Calculated properties

rhombohedral RuV3Te6 (space group R-3, No. 148) / BEEF-vdW (remark: not the ground state; doubtful: the cell and its end members may not have kept one structure) / formation energy referenced to the R-3 phases of Ru2Te3 and V2Te3 13.37 meV/atom
rhombohedral Ru3VTe6 (space group R-3, No. 148) / BEEF-vdW (remark: doubtful: the cell and its end members may not have kept one structure) / formation energy referenced to the R-3 phases of Ru2Te3 and V2Te3 -44.52 meV/atom